DFT results

Ag3Br2Cl2 in P-1, S_Br, 1 in 10 / PET-MAD-S 1.6 (machine-learned potential) / substitutional energy 1.38 eV
Ba6PdAg5 in Cmmm, (010) slab, 16.7 Å film / r²SCAN+D3(BJ)-ATM / workfunction 2.29 eV
Pd2AuIn in P4/mmm, Cd_Au, 1 in 8 / r2SCAN meta-GGA / lattice parameter a 4.161 Å / length of lattice vector c 3.851 Å / ⟨d⟩ from the doped site to its 12 NNs 2.879 Å / relative variation of the volume per atom 0.315 %
Ca2Zn3Ga4Al in P-4m2, neutral V_Zn (8-fold site), 30-atom cell / DFT (PBEsol) / average DOS within approximately ±0.4 eV of the Fermi level 0.333 states/eV per atom
Y5Ag2In in I4/mcm / r²SCAN+SOC / average DOS within approximately ±0.4 eV of the Fermi level 1.106 states/eV per atom
Pt2FeNi2Si2 in C2/m / SevenNet-0 (machine-learned potential) / GH 32.37 GPa / VRH-averaged elastic modulus E 91.29 GPa / highest zone-center phonon frequency of the computed cell 314.0 cm⁻¹ / ΔH_mix relative to Pt2Ni3Si2 (C2/m) and Pt2Fe3Si2 (C2/m) 32.12 meV atom⁻¹ / ν (Hill average) 0.410 / isotropic aggregate VP 4.297 km/s
HfAgZn, (11-20)-oriented film, about 9 Å thick, with Au for the outermost Ag / HSE06 hybrid DFT / computed band-gap energy 0.00 eV
TaNi2AlGe2 in I4mm / optB88-vdW / average DOS within approximately ±0.4 eV of the Fermi level 0.405 states/eV per atom
InGa5P4As2 in Pm, neutral Ga vacancy (site 1 of 5), 24-atom cell, from the pure elements / r2SCAN meta-GGA (remark: doubtful) / defect formation energy 4.15 eV
PtNi2Cu3Al6 in Fmm2 / DFT (PBEsol) / lattice parameter a 5.900 Å / unit-cell edge length b 5.917 Å / length of lattice vector c 17.52 Å
Ti2TaMoS8 in Imm2, neutral S vacancy (site 1 of 4), 24-atom cell, from the pure elements / r²SCAN+D3(BJ) / defect formation energy 3.41 eV
NiCu11Sn4 in Pmm2, neutral Sn_Cu (site 2 of 6), 32-atom cell, from the pure elements / r2SCAN meta-GGA (remark: doubtful) / defect formation energy 1.44 eV
WPd12Sn3 in P4/mmm, neutral V_Pd (site 3 of 5), 32-atom cell / r2SCAN meta-GGA / average DOS within approximately ±0.4 eV of the Fermi level 0.505 states/eV per atom
Y6SiTe3S2 in C2/m / r²SCAN+SOC (remark: doubtful: it includes the strain energy of another functional's geometry) / enthalpy of formation -1.76 eV per atom
YIr2P2 in P4/nmm, (100) slab, 4.1 Å film / r²SCAN+D3(BJ)-ATM / workfunction 4.36 eV
IrSnS4 in P2/m, isolated sheet, 1 layer / DFT-LDA / workfunction 6.41 eV
ordered Sb2S0.5Te2.5 in C2/m, isolated sheet, 1 layer / HSE06+D3 / ionization potential (IP) 5.06 eV
VWRh4 in P2/m / HISS+SOC (remark: doubtful: it includes the strain energy of another functional's geometry) / ΔH_mix relative to WRh2 (I4/mmm) and VRh2 (I4/mmm) -23.85 meV atom⁻¹
KRuO3 in P21/c / r2SCAN meta-GGA / maximum site-projected spin moment 0.493 Bohr magnetons
CaMg5Pt6 in Cmmm, (010) slab, 19.1 Å film / HSE06 hybrid DFT (remark: doubtful: it includes the strain energy of another functional's geometry) / E_surf 1.52 J/m²
Ga3Al2N2P3 in I-4m2, (100) slab, 5.4 Å film / HSE06 hybrid DFT / ionization potential (IP) 4.92 eV
In2GaAl3As6 in P1, Si_Ga, 1 in 4 / HSE06 hybrid DFT / computed maximum gap around the Fermi energy 1.310 eV / computed energy gap between occupied and unoccupied states 0.000 eV
Zr3Ta2Ti3Si8 in Pm, neutral V_Zr (site 1 of 3), 32-atom cell / r2SCAN meta-GGA / avg. 1NN radial relaxation around the defect (+ outward, − inward) -0.060 Å / largest displacement magnitude among host-lattice atoms 0.094 Å
Ba3ScO in Pm-3m / MACE-MPA-0 (machine-learned potential) / isotropic aggregate VP 3.030 km/s / transverse acoustic velocity vT in polycrystalline form 1.714 km/s / Debye temperature from elastic constants 172.9 K
Ba2Mg2Ga in P-1 / r2SCAN meta-GGA / lattice parameter a 7.102 Å / unit-cell edge length b 7.106 Å / length of lattice vector c 8.027 Å
Mg2HfO4 in Fd-3m, neutral Mg vacancy, 28-atom cell / r²SCAN+SOC / computed maximum gap around the Fermi energy 4.385 eV / computed energy gap between occupied and unoccupied states 0.039 eV
InGaB2As4 in P1, (010) surface, 9.2 Å film / HSE06 hybrid DFT / E_surf 0.52 J/m²
Sc2RuNi in P4/mmm, (110) slab, 11.2 Å film / r2SCAN meta-GGA / average nearest-neighbor distance 2.672 Å / film thickness (nucleus to nucleus) 9.044 Å / closest atom–atom distance 2.575 Å
CaAuAs in P-6m2, (11-20) slab, 6.5 Å film / DFT (PBEsol) (remark: doubtful) / workfunction 3.82 eV
Cs2TeCl4Br2 in I4/mmm, (100) slab, 15.1 Å film / r2SCAN meta-GGA / ionization potential (IP) 6.51 eV
TiTa2Te4 in C2/m / optPBE-vdW / magnetic moment per atom 0.16 μ_B/atom
In3PAs2 in P-3m1, neutral V_P, 24-atom cell / rMS-RPBEl / average DOS within approximately ±0.4 eV of the Fermi level 0.378 states/eV per atom